[HSE06] SbO2F in Cc, interstitial O: transition level ε(0/2-) measured from the VBM = 2.52 eV, transition level ε(0/2-) measured down from the CBM = 0.72 eV
[HSE06] chalcopyrite CuInTe2, missing tellurium atom (VTe): transition level ε(0/1-) measured from the VBM = 0.87 eV, transition level ε(0/1-) measured down from the CBM = 0.16 eV, transition level ε(1-/2-) measured from the VBM = 1.01 eV, transition level ε(1-/2-) measured down from the CBM = 0.01 eV
[HSE06] As4 Se8 Si1 in F-43m, phosphorus atom occupying a silicon lattice site (PSi): transition level ε(1+/1-) measured from the VBM = 0.67 eV, transition level ε(1+/1-) measured down from the CBM = 0.36 eV
[r2SCAN with HSE06 band edges] Ba3 O18 P4 V2 in P-1, silicon atom occupying a vanadium lattice site (Si_V): transition level ε(1+/0) measured from the VBM = 0.97 eV
[DD-RSH-CAM] laurionite-type Pb(OH)I, missing hydrogen atom (VH): transition level ε(1+/1-) measured from the VBM = 0.97 eV, transition level ε(1+/1-) measured down from the CBM = 3.26 eV
[HSE06] Cd1 Cu2 S1 Se3 Si1 in Cm, vanadium atom occupying a copper lattice site: transition level ε(1+/0) measured from the VBM = 1.65 eV, transition level ε(1+/0) measured down from the CBM = 0.02 eV
[r2SCAN with HSE06 band edges] rutile TiO2, silicon interstitial defect (Si_i) (remark: further charges may be stable): transition level ε(4+/3+) measured from the VBM = 3.26 eV, transition level ε(4+/3+) measured down from the CBM = 0.12 eV
[HSE06] CdIn4As4S in R3m, As vacancy, site 3a at 0 0 0.95: transition level ε(1+/0) measured from the VBM = 0.47 eV, transition level ε(1+/0) measured down from the CBM = 0.00 eV
[DD-RSH-CAM] B4 Mg1 in Pnma, missing boron atom (VB), on the 8d position, fractional coordinates 0.13, 0.06, 0.44 (remark: further charges may be stable): transition level ε(1-/2-) measured from the VBM = 0.33 eV, transition level ε(1-/2-) measured down from the CBM = 0.36 eV, transition level ε(2-/3-) measured from the VBM = 0.63 eV, transition level ε(2-/3-) measured down from the CBM = 0.06 eV
[r2SCAN with HSE06 band edges] CaSnO3 in R-3, N on O's site: transition level ε(0/1-) measured from the VBM = 2.75 eV, transition level ε(0/1-) measured down from the CBM = 2.05 eV
[DD-RSH-CAM] SrTeSe3 in Pnma, Se vacancy, site 4c at 0.47 0.25 0.12 (remark: further charges may be stable): transition level ε(2+/0) measured from the VBM = 0.13 eV, transition level ε(2+/0) measured down from the CBM = 0.15 eV
[HSE06] stannite Cu2HgSiTe4 in I-42m, interstitial H: transition level ε(1+/1-) measured from the VBM = 0.42 eV, transition level ε(1+/1-) measured down from the CBM = 0.47 eV
[HSE06] Ag2GaBO4 in I-4, interstitial O (remark: further charges may be stable): transition level ε(0/1-) measured from the VBM = 1.12 eV, transition level ε(0/1-) measured down from the CBM = 0.95 eV
[DD-RSH-CAM] α-YSF, antisite sulfur on the fluorine sublattice (SF): transition level ε(1+/1-) measured from the VBM = 1.30 eV, transition level ε(1+/1-) measured down from the CBM = 1.47 eV
[DD-RSH-CAM] cubic BAs, arsenic self-interstitial (As_i): transition level ε(1+/0) measured from the VBM = 0.38 eV, transition level ε(1+/0) measured down from the CBM = 1.42 eV, transition level ε(0/1-) measured from the VBM = 0.98 eV, transition level ε(0/1-) measured down from the CBM = 0.82 eV
[DD-RSH-CAM] HgGa4As4Se in R3m, Se vacancy: transition level ε(2+/0) measured from the VBM = 0.18 eV, transition level ε(2+/0) measured down from the CBM = 0.97 eV, transition level ε(0/1-) measured from the VBM = 1.01 eV, transition level ε(0/1-) measured down from the CBM = 0.14 eV, transition level ε(1-/2-) measured from the VBM = 1.13 eV, transition level ε(1-/2-) measured down from the CBM = 0.02 eV
[r2SCAN with HSE06 band edges] Bi1 O6 Sb1 Sn1 in P-31c, aluminum atom occupying a tin lattice site (AlSn) (remark: further charges may be stable): transition level ε(0/1-) measured from the VBM = 0.19 eV
[DD-RSH-CAM] Al1 In1 Sb2 in P-4m2, hydrogen interstitial defect (H_i): transition level ε(1+/1-) measured from the VBM = 0.51 eV, transition level ε(1+/1-) measured down from the CBM = 0.83 eV
[r2SCAN with HSE06 band edges] R-Nb2O5 in C2/m, missing niobium atom (VNb): transition level ε(0/1-) measured from the VBM = 1.35 eV
[r2SCAN with HSE06 band edges] In1 Mg2 N4 Sb1 in Pmn21, iron atom occupying a magnesium lattice site (FeMg) (remark: further charges may be stable): transition level ε(2+/1+) measured from the VBM = 0.13 eV
[DD-RSH-CAM] Ga1 O4 V1 in C2/m, antisite vanadium on the gallium sublattice (remark: further charges may be stable): transition level ε(2+/0) measured from the VBM = 2.25 eV, transition level ε(2+/0) measured down from the CBM = 2.58 eV, transition level ε(0/1-) measured from the VBM = 3.01 eV, transition level ε(0/1-) measured down from the CBM = 1.81 eV
[r2SCAN with HSE06 band edges] Al1 La3 O6 in Cmc21, iron atom occupying an aluminum lattice site (FeAl) (remark: further charges may be stable; Its formation energy is below zero at every Fermi level, so either the crystal takes up this defect in bulk, or a competing phase that would limit it isn't listed): transition level ε(3+/2+) measured from the VBM = 0.58 eV
[HSE06] Cu2 Hg1 Se2 Si1 Te2 in C2, missing tellurium atom (VTe): transition level ε(0/1-) measured from the VBM = 0.66 eV, transition level ε(0/1-) measured down from the CBM = 0.18 eV
[HSE06] non-crystalline La2O3, carbon atom occupying a lanthanum site (CLa), avg. over sites (remark: this method failed its lab check; a learned potential made the glass): transition level ε(1+/0) measured from the VBM = 4.12 eV, transition level ε(1+/0) measured down from the CBM = 0.63 eV, transition level ε(0/1-) measured from the VBM = 2.71 eV, transition level ε(0/1-) measured down from the CBM = 2.04 eV, transition level ε(1+/1-) measured from the VBM = 3.42 eV, transition level ε(1+/1-) measured down from the CBM = 1.34 eV